Computed values

r2SCAN+rVV10 run on Cl-covered CoSi2(111), Si-Co-Si trilayer terminated (3.6 Cl per nm², starting from the bare surface), reaction HCl(g) → Cl(surface) + 1/2 H2(g), 1.10 nm² surface cell (remark: not checked against measurements) finished: integral reaction energy at this coverage, averaged from zero coverage = -1.28 eV
r2SCAN+rVV10 run on β-Si3N4(0001) with 6.0 NH2/nm² and 6.0 NH/nm², band of the Si-N stretch of NH2 bonded to Hf and Si (4 modes per cell) at the reacting site before the step N-HfCl(NH2)2* + NH3 → N-Hf(NH2)3* + HCl (earlier: HfCl4 binds at N-H and loses Cl as HCl, then NH3 replaces the grafted group's Cl with NH2, releasing HCl (twice)), cell area 1.5 nm² finished: average length of the bonds undergoing the stretching vibration = 1.759 angstrom, bond-parallel Cartesian force constant k∥ between the two bonded atoms = 16.4 eV/Å²
HSE06 on r2SCAN geometries run on amorphous InGaZnO_x (In/Ga/Zn molar ratio 1/2/1), O atom (bonded to 2 In and 1 Zn; to 3 In and 1 Zn without the defect; 3.76 Å from the defect) at interstitial H (charge -1; as a hydroxyl; nearest metals In at 2.6 Å, In at 2.6 Å, Ga at 2.7 Å, Ga at 2.8 Å and Ga at 3.0 Å) (remark: such values missed their lab check; a learned potential made the glass; metals trap two of the electrons, and in HSE06 such forms are almost never as stable as charge +1; includes a lasting rearrangement of the glass) finished: ¹⁷O NMR quadrupolar coupling parameter C_Q = 5.72 MHz
r2SCAN+rVV10 run on Ru(0001) with O preadsorbed in 25% of the hcp hollows (2×2) after an uptake of 15.9 × 10¹⁴ Cl atoms/cm², 1.01 nm² surface cell (remark: a rebuilt layer, which a real surface needn't reach) finished: back-bond scission count per cell = 26
r2SCAN+rVV10//rev-vdW-DF2 run on dissociation of adsorbed Si2H6 into 2 adsorbed SiH3 on the Si-terminated NbSi2(10-12) surface precovered with 9.1 Cl per nm², surface cell area 1.53 nm² (remark: the same calculation in rev-vdW-DF2 missed its lab check on clean surfaces' barriers; the layer has a lower arrangement that the search missed; the surface itself rearranges; counts from the reactant's rearranged layer; the top may be too high, as its layer is in a higher form than the reactant's; the search may have missed a lower arrangement of the layer; may include a further rebuilding of the surface; getting through the layer probably has a higher barrier; only an estimate, as no saddle converged; it binds differently on the clean surface; the clean surface's value is doubtful) finished: change in transition-state energy from the clean surface, with both energies relative to the gas = 2.17 eV
r2SCAN ΔSCF on r2SCAN+rVV10 geometries run on bare In0.5Ga0.5As(110), Cl atom (bonded to Ga of the surface) of reacted Si2Cl6 (split into Cl5Si2 (on As) and Cl (on Ga)), coverage 0.69 per nm² (remark: its lab check passed, but had no case like this; the alloy is an ordered stand-in; other products may be lower) finished: EB(Cl 2p3/2) (adsorbate-free surface E_vac = 0, calibrated to one experimental line) = 202.82 eV
G0W0@ωB97X-D3(BJ)//ωB97X-D3(BJ) run on gaseous SnCl3(OCH2CF3), name: trichloro(2,2,2-trifluoroethoxo)tin (remark: not checked against measurements) finished: binding energy of the occupied level numbered 20 from the HOMO, degenerate sets counted once = 25.5 eV, binding energy of the occupied level numbered 21 from the HOMO, degenerate sets counted once = 26.2 eV, binding energy of the occupied level numbered 22 from the HOMO, degenerate sets counted once = 31.8 eV, binding energy of the occupied level numbered 23 from the HOMO, degenerate sets counted once = 38.6 eV, binding energy of the occupied level numbered 24 from the HOMO, degenerate sets counted once = 41.3 eV
LDA on r2SCAN+rVV10 geometries run on orthorhombic (Pca2_1) HfO2(001) ferroelectric capacitor with Ti-terminated TiN(111) electrodes at zero bias, 8 cation planes thick, rock-salt TiN strained to fit the film, abrupt single-domain model, polarization counted from cubic fluorite, with 1 O added for each outermost cation at its top interface (remark: not checked against measurements; such voltages were far off in lab checks, mostly with the wrong sign) finished: built-in bias Vbi (TE minus BE electron barrier, D = 0) = 0.02 V
CCSD(T)//ωB97X-D3(BJ) run on gas-phase dissociative ionization e⁻ + Ru(CO)(PMe3) → Ru(PMe3) + CO⁺ + 2 e⁻ (remark: not checked against measurements; some of this molecule's thresholds have a large triples correction; a ground state's spin is unsure) finished: 0 K thermochemical limit for the reaction = 16.37 eV
RPBE on r2SCAN geometries run on Re on W's site in amorphous W2C, mean over sites (remark: not checked against measurements; a learned potential made the glass) finished: E_sub with μ_Re and μ_W set to the bulk elements = 0.25 eV
optB88-vdW//rev-vdW-DF2 run on elementary step CH3CH2I* → CH3CHI* + H* on the Rh(111) surface precovered by 2.5 Me-amd nm⁻², 1.57 nm² cell, Me-amd: N,N'-dimethylacetamidinate (remark: the same calculation in rev-vdW-DF2 missed its lab check on clean surfaces' barriers; the barrier may be too high, as the path starts above the reactants' lowest state; any barrier to entering the layer is left out) finished: ETS relative to the gas-phase reactant = 0.15 eV
RPBE//rev-vdW-DF2 run on Cl transfer to the surface (SiCl2* → SiCl* + Cl*) on the Si-terminated Mo3Si(110) slab with a preadsorbed F layer of 14.8 atoms nm⁻², surface cell area 1.35 nm² (remark: the layer has a lower arrangement that the search missed; the barrier may be too high, as the path starts above the reactants' lowest state; the surface itself rearranges; counts from the reactant's rearranged layer; the top may be too high, as its layer is in a higher form than the reactant's; may include a further rebuilding of the surface; only an estimate, as no saddle converged) finished: change in transition-state energy from the clean surface, with both energies relative to the gas = 2.62 eV
HSE06 on r2SCAN+rVV10 geometries run on (Ca, Ti) co-doped layered hexagonal AlN with 16.7% Ca and 16.7% Ti on the cation sites, layers held flat, pinned to the wurtzite polymorph's (0001) surface mesh, biaxial in-plane strain of -1%, cation disorder from a single Al32Ca8Ti8N48 SQS (remark: not checked against measurements) finished: highest occupied eigenvalue with the wurtzite film's set to zero (anion alignment) = 0.50 eV, conduction band offset (this phase's CBM minus the wurtzite film's, aligned on the anions) = -0.36 eV
HSE06 on r2SCAN geometries run on amorphous Ga-Zn oxide (Ga:Zn = 5:1), Zn atom (bonded to 4 O at 1.96 to 2.00 Å), defect-free, quenched sample 5 (remark: such values missed their lab check; a learned potential made the glass) finished: ⁶⁷Zn quadrupolar coupling constant C_Q = -8.7 MHz
r2SCAN-D4/SMD//B3LYP-D4 run on aqueous reaction of water with the TiO2 model cluster Ti(OH)3-OTi(OH)3 that breaks the Ti–O bond, microsolvated by 6 additional waters, hydrolysis in pure water (remark: this method missed its lab check; the change with temperature is unreliable; the metal has fewer neighbors than in many solids, so may react far more easily than its film; the metal may hold too few waters; ωB97M-V's barriers on metals are below measured ones; forms with a further bridge, which can be much lower, were left out) finished: log10 of the per-bond transition state theory rate in s⁻¹ at 80 °C in pure H2O = 7.2, log10 of the per-bond transition state theory rate in s⁻¹ at 160 °C in pure H2O = 6.0
r2SCAN+rVV10//rev-vdW-DF2 run on reaction MeCpH* → (MeCp)* + H* on Hf/N-terminated HfN(100), MeCpH: 1-methylcyclopentadiene (remark: the same calculation in rev-vdW-DF2 missed its lab check) finished: energy barrier for the surface reaction from the adsorbed initial state = 0.73 eV, ETS relative to the gas-phase reactant = -1.46 eV
r2SCAN run on Ge DB with Ge_2O backbonding near the GeO2/Ge(001) interface, 0.9 Å into the Ge from interface 1, total charge 0, reaction: among the atoms of Ge-H + HCl, a step that breaks Ge-H and O-H and forms Ge-Cl and H-H (remark: one path at one site in one model; a more direct path may be much lower; the products have a lower arrangement; only H's modes are counted; not checked against measurements) finished: zero-point energy correction to the forward activation energy, with hydrogen = -0.094 eV, zero-point energy correction to the forward activation energy, with deuterium = -0.067 eV, zero-point correction to the reverse barrier with hydrogen = 0.012 eV, zero-point shift of the backward barrier, ²H = 0.008 eV, zero-point energy correction to the reaction energy, with hydrogen = -0.106 eV, reaction ZPE change, products minus reactants, with D = -0.075 eV
r2SCAN run on substitutional fluorine impurity (F_O) in amorphous InGaZnO4 prepared by melt quenching at 3 K/ps, parent site O, CN = 4: Zn (1.98 Å), In (2.15, 2.17, 2.19 Å) (remark: a learned potential made the glass; not checked against measurements; one site in one model) finished: Fermi level, counted upwards from the conduction band minimum, at which the ion takes two electrons and parts into a neutral O vacancy and a distant ion (charge +1) = 1.04 eV
r2SCAN+rVV10 run on MoS2 monolayer, etch step O3(g) → O (on 1 S) + O2 (near the surface, with no covalent bond to it) (O3 breaking its O-O bond), 1.40 nm² surface cell finished: O–O distance at the saddle point, bond broken by the reaction = 1.56 angstrom, lower-bound estimate of the imaginary harmonic frequency at the transition state = 454 cm^-1
DD-PBE0 on HSE06 geometries run on 4H-CSi, Os on the Si site (OsSi), 4H polytype, charge +1, spin 1/2, on the quasi-cubic site of Si, about Cs symmetry, nucleus: Si with 4 C at 1.87 to 1.91 Å, 3.09 Å from the atom with the most spin, mean of 2 alike finished: integrated spin magnetization in the atom's Voronoi volume = 0.019 electrons
PBEsol run on trimethylsilylated α-cristobalite SiO2(101) (2.4 OSiMe3/nm², 2.4 OH/nm²), band of the Si-O stretch of OH bonded to Si (one mode per cell) at the reacting site after the step O-H* + HfCl4 → O-HfCl3* + HCl, cell area 1.6 nm² (remark: one of several forms of this termination; the product may have lower forms) finished: average length of the bonds undergoing the stretching vibration = 1.626 angstrom
DD-PBE0 on HSE06 geometries run on hafnium oxide (HfO2) (Pca2_1), Si–vacancy defect pair (SiHf–VO), charge -1, spin 1/2, on the O site with 3 Hf at a mean 2.10 Å, about C1 symmetry, nucleus: Si with 2 O at 1.74 to 1.75 Å, part of the defect and with the most spin (remark: the electron may be partly the host's own) finished: integrated spin magnetization in the atom's Voronoi volume = 0.490 electrons
PBEsol ΔSCF on r2SCAN+rVV10 geometries run on clean (001) face of TiSi2 in the C54 structure, C atom (in C9H24N3Ti; bonded to 3 H and N; C-N 1.47 Å; one of 2 alike) of reacted Ti(NEtMe)4 (split into C9H24N3Ti (on Si and Ti) and C3H8N (on Ti)), 0.64 nm⁻² coverage (remark: not checked against measurements; the thin slab distorts; the surface is metastable, as it has a lower form; other products may be lower) finished: core-level C 1s binding-energy shift (relative to C bonded to 3 H and N in gaseous Ti(NEtMe)4, a mean over 4 such atoms, after adding the adsorbate-free surface's work function) = -1.47 eV
HISS run on α-Al2O3 (R-3c), C on Al's site next to a vacancy of O, net spin 0 μB at charge +3 and 1 μB at charge +2, in a metastable form at charge +2 (remark: it has rearranged away from the named sites; one charge is never the lowest (negative U); an unsure charge correction; such values missed their lab check) finished: emission linewidth at 0 K for electron capture by the +3 charge state = 0.80 eV, FWHM at 0 K of the luminescence from hole capture by a centre of charge +2 = 0.84 eV
PBEsol with a finer k-mesh on r2SCAN+rVV10 geometries run on short-circuited TaN(111)/Hf0.5Zr0.5O2(001)/TaN(111) capacitor with Ta-terminated electrodes and monoclinic P21/c Hf0.5Zr0.5O2, 8 cation planes thick, ordered alloy, clamped to the polar phase's lattice, twofold axis a along the polar phase's long axis, rock-salt TaN strained to fit the film, abrupt single-domain model (remark: the same calculation in HSE06 missed its lab check; a band edge may be pinned at the Fermi level) finished: n-type Schottky barrier height ΦBn (mean of the two interfaces) = 0.30 eV, p-type SBH (average of both contacts) = 3.50 eV
RPBE//r2SCAN+rVV10 run on Ge(100)-(2×1) passivated with one H per dimer atom (two per dimer) at an adsorbed HF coverage of 0.8 per nm², reaction HF(g) → HF(surface, split or whole), 1.28 nm² surface cell (remark: r2SCAN+rVV10 missed its lab check on metals; a rebuilt layer, which a real surface needn't reach) finished: integral reaction energy at this coverage, averaged from zero coverage = -0.02 eV
r2SCAN run on rutile O2Sn (P4_2/mnm), N on the O site (NO), total magnetic moment 1 μB for q = +4 and 2 μB for q = +3, metastable configuration at q = +3 (remark: it has rearranged away from the named sites; the same atoms are lower as another defect; one charge is never the lowest (negative U); such barriers missed their lab check, and real ones can be far lower) finished: classical barrier for hole capture at charge state +3 (configuration-coordinate diagram) = 0.08 eV
B2GP-PLYP-D3(BJ)//ωB97X-D3(BJ) run on gaseous TeH(NHtBu), name: (tert-butylamido)hydridotellurium (remark: not checked against measurements) finished: vertical ionization potential = 8.22 eV, adiabatic electron affinity (AEA) with the anion as a loose complex of fragments = 0.42 eV, VDE of the anionic complex of weakly interacting fragments = 2.33 eV
HSE06 on r2SCAN geometries run on non-crystalline In-Ga oxide of metal composition In:Ga = 2:1, In atom (neighbours O at 2.07, 2.12, 2.15, 2.24 and 2.36 Å; nearest metal Ga at 2.97 Å; 2.45 Å from the defect) at an O vacancy holding one H (charge 0; as H on metal; the missing O was bonded to 2 In and 2 Ga; nearest metals In at 1.8 Å, Ga at 2.1 Å, In at 2.5 Å, Ga at 2.9 Å and In at 3.0 Å) (remark: not checked against measurements; a learned potential made the glass; it may ionize in a larger cell; this method's Ga and In couplings were 30 to 70% too small in two measured radicals; the isotropic part lacks core polarization; this form is never the stable one in HSE06) finished: Fermi contact term for ¹¹⁵In = 1130 MHz, principal value of A(¹¹⁵In) with the smallest magnitude = 1072 MHz, intermediate-magnitude principal value of the ¹¹⁵In hyperfine tensor = 1074 MHz, strongest principal hyperfine coupling to the indium-115 nucleus = 1244 MHz
DD-r2SCAN run on wurtzite OZn (P6_3mc), Ag–vacancy defect pair (AgZn–VZn), most favourable atomic arrangement for each defect charge (remark: not checked against measurements) finished: ε(-/2-) − Ev = 1.53 eV, d(ET − EV)/dp, -1/-2 level = 26 meV/GPa, pressure coefficient of the depth of the (-1/-2) charge transition level below the conduction band edge = -10 meV/GPa
r2SCAN run on non-crystalline In-Zn oxide of metal composition In:Zn = 1:5, O atom (bonded to 2 In and 2 Zn; 3.35 Å from the defect) at an O vacancy (charge 0; the missing O was bonded to 2 In and 2 Zn; nearest metals In at 1.2 Å, Zn at 2.0 Å, In at 2.5 Å, Zn at 2.7 Å and Zn at 3.6 Å) (remark: such values missed their lab check; a learned potential made the glass) finished: ¹⁷O NMR quadrupolar coupling parameter C_Q = 4.20 MHz, EFG tensor asymmetry = 0.56
harmonic transition-state theory on r2SCAN+rVV10//rev-vdW-DF2 run on reaction N2H4* → 2 NH2* on Ir(111) precovered with 2.5 Me-amd per nm², 1.61 nm² cell, Me-amd: N,N'-dimethylacetamidinate (remark: the same calculation in rev-vdW-DF2 missed its lab check on clean surfaces' barriers; any barrier to entering the layer is left out) finished: log10 of the reactive sticking coefficient at 300 °C, neglecting site blocking by the layer = 0.0